Simulation summary

Task: estimate the hybrid DFT (HSE06) result for TlBr2 in Pnna.
Answer: net magnetic moment μ 0.00 μ_B/atom

Q: What does DFT (r2SCAN) give for CuAl5S8 in P-42m?
A: The net magnetic moment μ is 0.00 μ_B/atom.

Q: What does r2SCAN+rVV10 give for HgAu2SnS4 in I-42m?
A: The net magnetic moment μ is 0.00 μ_B/atom.

Q: What does DFT (r2SCAN) give for Sc5O5N in Cm, no. 8?
A: The net magnetic moment μ is 0.00 μ_B/atom.

Q: What does r2SCANh give for In2BP3O12 in P63/m, no. 176?
A: The net magnetic moment μ is 0.00 μ_B/atom.

Task: estimate the hybrid DFT (HSE06) result for Sc2SiTe in I41/amd, no. 141.
Answer: net magnetic moment μ 0.00 μ_B/atom

Task: estimate the DFT (r2SCAN) result for RbLiTiF6 in P21/c, no. 14.
Answer: net magnetic moment μ 0.00 μ_B/atom

Q: What does DFT (r2SCAN) give for ordered V3Ge0.5Si0.5 in Pm-3, no. 200 (remark: the magnetic order is undecided)?
A: The net magnetic moment μ is 0.17 μ_B/atom.

Task: estimate the r2SCAN+U result for MnCr2O8 in P-3 (remark: the magnetic order is undecided).
Answer: net magnetic moment μ 0.27 μ_B/atom

Task: estimate the r2SCANh result for Zn2GaO2N in Cmc21, no. 36.
Answer: net magnetic moment μ 0.00 μ_B/atom

Q: What does DFT (r2SCAN) give for B-type Tb2O3 (remark: 4f moments left out)?
A: The net magnetic moment μ is 0.00 μ_B/atom.

Q: What does hybrid DFT (HSE06) give for CdGa4Sb4Se in R3m?
A: The net magnetic moment μ is 0.00 μ_B/atom.